Computed values

compound, space group, theory, theoretical energy gap [eV]
Zr16SnSi7, I422, r2SCAN, 0.00